formula & case & functional & remark & result \\
\hline
an adlayer of CO on Rh(100) & 1.16 nm² cell & r²SCAN+rVV10//rev-vdW-DF2 & - & mean adsorption energy per adsorbate (negative if bound) (12.0 per nm²) -2.12 eV; mean adsorption energy per adsorbate (negative if bound) (13.8 per nm²) -2.01 eV \\
CO adlayer on the Al-terminated Ni2Al3(10-11) surface & surface cell area 1.21 nm² & rev-vdW-DF2 & not checked against measurements & mean adsorption energy per adsorbate (negative if bound) (0.8 per nm²) -1.40 eV; mean adsorption energy per adsorbate (negative if bound) (4.1 per nm²) -1.12 eV; mean adsorption energy per adsorbate (negative if bound) (5.8 per nm²) -1.06 eV; mean adsorption energy per adsorbate (negative if bound) (9.9 per nm²) -0.84 eV; mean adsorption energy per adsorbate (negative if bound) (12.4 per nm²) -0.75 eV \\
adlayer of vtms on Al/Cu-terminated θ-CuAl2(101) & 1.88 nm² cell, vtms: vinyltrimethylsilane, SiC5H12 & rev-vdW-DF2 & not checked against measurements; the surface itself rearranges & mean adsorption energy per adsorbate (negative if bound) (3.2 per nm²) -0.61 eV \\